Computed values

| crystal | space group | case | method | remark | result |
|---|---|---|---|---|---|
| orthorhombic YInO3 (yttrium indium oxide) | Pnma, orthorhombic | - | HISS | - | calculated smallest direct gap 5.191 eV |
| beta-zirconium monosilicide | - | - | DFT-PBEsol | without LO-TO splitting | top optical phonon 406 cm⁻¹ |
| hexagonal PbSc3 | P6_3/mmc, hexagonal | - | PET-OMat-S (machine-learned potential) | - | bulk modulus 57 GPa |
| orthorhombic CuAuSr2 | Amm2, orthorhombic | - | DFT (r2SCAN) | - | energy of formation -0.44 eV per atom |
| triclinic HgCu2Br2I2 | P1, triclinic | - | hybrid DFT (HSE06) | - | calculated band gap 1.79 eV |
| rhombohedral Ag2LaLi | R-3m, rhombohedral | - | hybrid DFT (HSE06) | - | calculated band gap 0.00 eV |
| BaCa3Se4 | P4/mmm | at 6 GPa | DD-RSH-CAM | - | calculated smallest direct gap 3.126 eV |
| orthorhombic SnTi3 | Cmcm, orthorhombic | - | hybrid DFT (HSE06) | - | density of states within about 0.2 eV of the Fermi level 0.612 states/eV per atom |
| tetragonal MgBa2 | I4/mmm, tetragonal | in the unit cell of Ba2Al | DFT-PBEsol | - | mean distance to the nearest neighbour 3.565 Å; mean distance from the Mg site to its 8 nearest neighbours 3.565 Å |
| Mg3Hg2Te5 | R3m | at 1 GPa | DFT (r2SCAN) | - | calculated band gap 0.86 eV |
| orthorhombic Sn4SiGe5 | Imm2, orthorhombic | (010) in-plane biaxial strain of -2% | hybrid DFT (HSE06) | - | density of states within about 0.2 eV of the Fermi level 0.025 states/eV per atom; energy relative to the unstrained cell 9.342 meV/atom; mean in-plane stress, positive in tension -2.759 GPa |
| tetragonal Ga2AgPSe2 | I-4m2, tetragonal | - | PET-MAD-S 1.6 (machine-learned potential) | - | volume 23.2 Å³ per atom |
| cubic GaNi4Zr | F-43m, cubic | - | hybrid DFT (HSE06) | - | calculated band gap 0.00 eV |
| tetragonal AlFe2Si | P4/mmm, tetragonal | - | DFT (LDA) | - | density of states within about 0.2 eV of the Fermi level 0.852 states/eV per atom; mean Fermi velocity 2.881 10⁵ m/s; shear modulus (Hill average) 143.4 GPa; Young's modulus (Hill average) 358.9 GPa; elastic constant C11 402.7 GPa; elastic constant C12 166.6 GPa |
| triclinic Cd2Zn2SeS3 | P1, triclinic | - | OFR2 | - | energy of formation -0.70 eV per atom |
| La3AlO | P4/mmm | - | LAK | - | energy of formation -1.34 eV per atom |
| triclinic GaAl3In4O12 | P-1, triclinic | - | SevenNet-0 (machine-learned potential) | - | shear modulus (Hill average) 81.34 GPa; Young's modulus (Hill average) 210.8 GPa; Poisson's ratio (Hill average) 0.295; longitudinal speed of sound in a polycrystal 6.610 km/s; transverse speed of sound in a polycrystal 3.561 km/s; elastic Debye temperature 542.6 K |
| Cs2SeI4 | I4/mmm | -1.2% biaxial strain in the (001) plane | DFT-PBEsol | - | static permittivity 7.4 |
| cubic Ta2KCsO6 | Fm-3m, cubic | - | DFT (r2SCAN) | - | energy of formation -2.78 eV per atom |
| trigonal Ga3AsSb2 | P3m1, trigonal | - | DFT-PBEsol | - | lowest optical phonon at the zone centre (negative if imaginary) 40.24 cm⁻¹; mean lattice thermal conductivity at 300 K 18.36 W/(m K); lattice thermal conductivity across the c axis at 300 K 18.79 W/(m K); lattice thermal conductivity along the c axis at 300 K 17.52 W/(m K); mean lattice thermal conductivity at 300 K with a single isotope of each element 18.70 W/(m K) |
| orthorhombic Pt5Mg | Cmmm, orthorhombic | -0.75% strain applied along the [100] axis | DFT-PBEsol | - | volume 14.9 Å³ per atom |
| tetragonal Ga3AgAs2Se2 | P-4m2, tetragonal | - | PET-MAD-S 1.6 (machine-learned potential) | - | volume 23.9 Å³ per atom |
| anti-CdI2-type dititanium oxide | P-3m1, trigonal | - | DFT (LDA) | - | volume 11.6 Å³ per atom |
| tetragonal K2SCl4 | I4/mmm, tetragonal | - | DFT (r2SCAN) | - | energy of formation -1.34 eV per atom |